DFT results

Task: estimate the DFT (LDA) result for ordered In0.8Al0.2N (I-4m2) (remark: doubtful: the gap is so narrow that the bands may be inverted).
Answer: hole effective mass (harmonic mean over directions) 0.113 m₀

Task: estimate the DFT (PBEsol) result for cesium calcium phosphide (CsCaP) (P4/nmm).
Answer: hole effective mass (harmonic mean over directions) 1.008 m₀, VRH shear modulus G 12.68 GPa, E_Hill 32.36 GPa, C11 50.16 GPa and C12 8.35 GPa

Task: estimate the DFT (LDA) result for rubidium cadmium indium bromide (RbCdInBr6) (P312) (remark: doubtful).
Answer: hole effective mass (harmonic mean over directions) 2.122 m₀

Task: estimate the DFT (r2SCAN) result for NaPCO (R-3).
Answer: hole effective mass (harmonic mean over directions) 1.950 m₀

Task: estimate the DFT (r2SCAN) result for CdNb2O6 (cadmium metaniobate) (C2/m).
Answer: hole effective mass (harmonic mean over directions) 1.210 m₀

Q: What does r2SCAN+rVV10 give for BeCu2GeSeS3 (Cm)?
A: The hole effective mass (harmonic mean over directions) is 0.399 m₀ and the enthalpy of mixing ΔH_mix from the I-42m end members BeCu2GeS4 and BeCu2GeSe4 is 4.395 meV per atom.

Q: What does DFT (PBEsol) give for ordered Mg0.25Cd0.5Zn0.25Se (R3m)?
A: The hole effective mass (harmonic mean over directions) is 0.252 m₀, the VRH shear modulus G is 17.02 GPa, the E_Hill is 46.11 GPa, the C11 is 78.82 GPa and the C12 is 39.77 GPa.

Q: What does TM give for GaAl2P2Sb (I-4m2) (remark: doubtful)?
A: The hole effective mass (harmonic mean over directions) is 0.254 m₀.

Task: estimate the MS-PBEl result for scandium niobium selenide (ScNbSe4) (C2/m).
Answer: hole effective mass (harmonic mean over directions) 0.766 m₀

Q: What does optB88-vdW give for Hf3S5Se (R3)?
A: The hole effective mass (harmonic mean over directions) is 0.694 m₀.

Task: estimate the AM05 result for InAl4P4As (R3m).
Answer: hole effective mass (harmonic mean over directions) 0.343 m₀

Task: estimate the DFT (PBEsol) result for LaCuSeTe (R-3m).
Answer: hole effective mass (harmonic mean over directions) 0.368 m₀

Task: estimate the HLE17 result for Hf2SnGeO8 (C222).
Answer: hole effective mass (harmonic mean over directions) 3.574 m₀

Task: estimate the WC result for ZnSiN2 (zinc silicon nitride) (R-3m).
Answer: hole effective mass (harmonic mean over directions) 0.673 m₀

Q: What does r2SCAN+D3(BJ)+SOC give for copper scandium chloride (CuScCl4) (I-4) (remark: doubtful)?
A: The hole effective mass (harmonic mean over directions) is 5.717 m₀.

Q: What does DFT (r2SCAN) give for KNaPbHgCl6 (R3)?
A: The hole effective mass (harmonic mean over directions) is 1.020 m₀, the maximum zone-centre vibrational frequency of the computational cell is 244.6 cm^-1 and the enthalpy of mixing ΔH_mix from the R3 end members K2PbHgCl6 and Na2PbHgCl6 is 6.031 meV per atom.

Task: estimate the r2SCAN+rVV10 result for RbKZn2P2 (P-3m1).
Answer: hole effective mass (harmonic mean over directions) 0.221 m₀

Task: estimate the DFT (r2SCAN) result for Mg2AgAlTe4 (I-42m).
Answer: hole effective mass (harmonic mean over directions) 0.496 m₀, VRH shear modulus G 15.25 GPa, E_Hill 40.81 GPa, C11 54.91 GPa and C12 35.24 GPa

Q: What does v2-sregTM give for Li5InO4 (C2/m)?
A: The hole effective mass (harmonic mean over directions) is 1.059 m₀.

Task: estimate the SG4 result for copper scandium selenide (CuScSe2) (I-42d) (remark: doubtful).
Answer: hole effective mass (harmonic mean over directions) 1.467 m₀

Q: What does mTASK give for BaB2C2 (I4/mcm)?
A: The hole effective mass (harmonic mean over directions) is 0.630 m₀.

Q: What does GAM give for scandium indium yttrium nitride (Sc2InY3N6) (P-3m1)?
A: The hole effective mass (harmonic mean over directions) is 0.629 m₀.

Q: What does DFT (r2SCAN) give for In3GaS6 (R3)?
A: The hole effective mass (harmonic mean over directions) is 0.688 m₀.

Task: estimate the DFT (r2SCAN) result for TiAs2O6F2 (P-3) (remark: doubtful).
Answer: hole effective mass (harmonic mean over directions) 4.158 m₀

Q: What does DFT (r2SCAN) give for SrGeBr6 (Fm-3m) (remark: doubtful)?
A: The hole effective mass (harmonic mean over directions) is 1.655 m₀.

Q: What does EV93 give for Rb2SeCl4Br2 (I4/mmm)?
A: The hole effective mass (harmonic mean over directions) is 1.636 m₀.

Task: estimate the DFT (r2SCAN) result for Sc4TeSe5 (C2).
Answer: hole effective mass (harmonic mean over directions) 0.405 m₀ and enthalpy of mixing ΔH_mix from the R-3c end members Sc2Se3 and Sc2Te3 16.49 meV per atom

Q: What does DFT (LDA) give for ordered Ga0.5Al0.5BN2 (Pm)?
A: The hole effective mass (harmonic mean over directions) is 0.786 m₀.

Task: estimate the r2SCAN+rVV10 result for AsSb3Se3Te3 (Pm) (remark: doubtful: the gap is so narrow that the bands may be inverted).
Answer: hole effective mass (harmonic mean over directions) 0.241 m₀

Q: What does rev-vdW-DF2 give for potassium copper sulfide (KCuS) (Pnma) (remark: doubtful)?
A: The hole effective mass (harmonic mean over directions) is 0.923 m₀.

Task: estimate the LDA (VWN) result for sodium calcium aluminum hydride (NaCaAlH6) (F-43m).
Answer: hole effective mass (harmonic mean over directions) 0.491 m₀

Task: estimate the DFT (PBEsol) result for Mg2CdTe2Se (Cmc2_1).
Answer: hole effective mass (harmonic mean over directions) 0.369 m₀, VRH shear modulus G 12.50 GPa, E_Hill 34.03 GPa, maximum zone-centre vibrational frequency of the computational cell 271.5 cm^-1, enthalpy of mixing ΔH_mix from the Cmc21 end members Mg2CdTe3 and Mg2CdSe3 15.80 meV per atom and Voigt-Reuss-Hill Poisson ratio ν_VRH 0.361